trigonal Ti$_9$InGa$_2$N$_3$ (P-3m1, #164)
functional: PBEsol
DOS within ~0.4 eV of E$_F$: 1.069 states/eV per atom

tetragonal YZr$_4$N$_4$ (001) surface (I4/m, #87), 9.1 Å film
functional: HSE06
electron work function: 2.30 eV

BiSeBr, neutral Bi vacancy in a sheet, 36-atom cell, from the pure elements
functional: r2SCAN
defect formation energy: 4.43 eV

tetragonal SrTe$_3$ (100) surface (P-42$_1$m, #113), 7.8 Å film
functional: PBEsol
ionisation energy: 5.24 eV

α-Si$_3$N$_4$, sodium-on-silicon substitution (NaSi) (site 2 of 2), 1 in 24
functional: r2SCAN
lattice constant a: 7.834 Å
lattice parameter c: 5.655 Å
average distance from the impurity site to the 4 nearest atoms: 2.077 Å
per-atom volume change ΔV/V$_0$: 2.520 %

1T-HfS$_2$, tellurium-on-hafnium substitution (TeHf), 1 in 9
functional: TASK
calculated width of the largest electronic gap close to E$_F$: 2.098 eV
calculated HOMO-LUMO energy gap ΔE$_{HL}$: 2.098 eV
lab value: HfS2 (P-3m1): band gap = 1.96 eV (n-type)

monoclinic MgPd$_2$Ag$_6$ (100) surface (C2/m, #12), 11.5 Å film
functional: r²SCAN+rVV10
remark: doubtful
DOS within ~0.2 eV of E$_F$: 0.328 states/eV per atom

rhombohedral ScGeBiTe$_4$ (R3m, #160)
functional: rev-vdW-DF2
electron effective mass m*: 0.50 m0

monoclinic Ga$_2$NAs (Pm, #6), phosphorus-on-nitrogen substitution (PN) (site 3 of 3), 1 in 6
functional: PBEsol
remark: doubtful: this method may have relaxed the cell to another structure than the given one
substitutional energy: -0.61 eV

trigonal CoAu$_2$AgIn (P3m1, #156), aluminum-on-cobalt substitution (AlCo), 1 in 6
functional: r2SCAN
DOS within ~0.4 eV of E$_F$: 0.434 states/eV per atom
DOS spin polarization near E$_F$: -27.98 %
largest on-site spin moment: 1.988 Bohr magnetons

cubic HfFe$_5$ (F-43m, #216)
functional: PET-OMat-S (machine-learned potential)
VRH shear modulus G: 69.04 GPa
Young's modulus E in the Hill approximation: 181.0 GPa
elastic constant C$_{11}$: 240.2 GPa
elastic constant C$_{12}$: 119.3 GPa
elastic constant C$_{44}$: 75.48 GPa
Hill-averaged Poisson ratio: 0.311

tetragonal NbAgIn$_2$ (P4/mmm, #123), neutral native niobium interstitial ($\mathrm{Nb_{i}}$), 32-atom cell
functional: PBEsol
DOS within ~0.4 eV of E$_F$: 0.500 states/eV per atom

orthorhombic La$_3$B$_2$N$_4$ (100) surface (Immm, #71), 7.2 Å film
functional: r2SCAN
calculated E$_{gap}$: 0.00 eV

rhombohedral InAlTe$_3$ (R3m, #160), sheet, 1 layer
functional: LDA
DOS within ~0.2 eV of E$_F$: 0.352 states/eV per atom

orthorhombic Hf$_2$Zr$_3$Rh$_3$ (100) surface (Immm, #71), 6.8 Å film
functional: PBEsol
DOS within ~0.2 eV of E$_F$: 1.138 states/eV per atom

Ba2Au4ZnGa3 (C222), Si substituting for Ga (4-fold site), 1 in 9
functional: r2SCAN
DOS within ~0.4 eV of E$_F$: 0.463 states/eV per atom

cubic Mg$_4$SeO$_3$ (Pm-3m, #221)
functional: HSE06+BSE
median of the energy distribution of optical transitions: 7.607 eV

trigonal Li$_2$ZrF$_6$ (10-11) surface, 12.6 Å film
functional: HSE06
ionisation energy: 11.40 eV

monoclinic CuAg$_3$Sb$_4$ (Cm, #8)
functional: HSE06
DOS within ~0.4 eV of E$_F$: 0.337 states/eV per atom

monoclinic BaSrRhO$_3$ (C2/m, #12)
functional: HSE06
remark: doubtful: it includes the strain energy of another functional's geometry
E$_f$: -2.05 eV/atom

NaCl-type CuO
functional: PBEsol
DOS within ~0.4 eV of E$_F$: 0.720 states/eV per atom

In6GaBi2, (001) film, about 8 Å thick (on the ordered crystal's own axes), with Sn for the outermost In
functional: HSE06
calculated E$_{gap}$: 0.00 eV

tetragonal Ni$_6$SiS$_2$ (I4mm, #107)
functional: SCAN+rVV10
DOS within ~0.4 eV of E$_F$: 0.604 states/eV per atom

tetragonal GeS$_2$ (I-42d, #122), platinum-on-germanium substitution (PtGe), 1 in 10
functional: r2SCAN
lattice constant a: 5.796 Å
lattice parameter c: 8.680 Å
average distance from the impurity site to the 4 nearest atoms: 2.277 Å
per-atom volume change ΔV/V$_0$: 0.712 %

orthorhombic V$_3$SiC (Pnma, #62), neutral carbon vacancy defect ($\mathrm{Va_{C}}$), 40-atom cell
functional: MS-B86bl
DOS within ~0.4 eV of E$_F$: 0.612 states/eV per atom

orthorhombic KB$_2$TaO$_6$ (Pmn2$_1$, #31), neutral boron vacancy defect (VB), 40-atom cell
functional: HSE06
calculated width of the largest electronic gap close to E$_F$: 2.871 eV
calculated HOMO-LUMO energy gap ΔE$_{HL}$: 1.619 eV
total spin moment m$_s$ of the cell: 1 Bohr magnetons
largest on-site spin moment: 0.462 Bohr magnetons

orthorhombic Fe$_9$PtPdNi (Amm2, #38), neutral interstitial hydrogen ($\mathrm{H_{i}}$), 24-atom cell, from the pure elements
functional: r2SCAN
remark: doubtful: it includes the strain energy of another functional's geometry
defect formation energy: 0.35 eV

PdSnSe3 (P21/m), sheet, 2 layers
functional: v2-sregTM
remark: doubtful: the k-mesh, or the interpolation on it, may be too coarse
DOS within ~0.2 eV of E$_F$: 0.399 states/eV per atom

monoclinic Th$_4$PNAs$_2$O$_2$ (Pm, #6)
functional: TASK
remark: doubtful
direction-averaged hole mass m$_h$ (harmonic mean): 0.788 m0

cubic MgYCu$_2$ (110) surface (Fm-3m, #225), 7.0 Å film
functional: r²SCAN+D3(BJ)+SOC
surface formation energy: 1.42 J m-2

monoclinic Sr$_2$HfPbO$_6$ (010) surface (P2$_1$/c, #14), 11.8 Å film
functional: TPSS
E$_{vac}$ − E$_{CBM}$: 3.92 eV

trigonal IrCo$_4$Ag$_3$ (11-20) surface (P3m1, #156), 5.3 Å film
functional: PBEsol
electron work function: 4.62 eV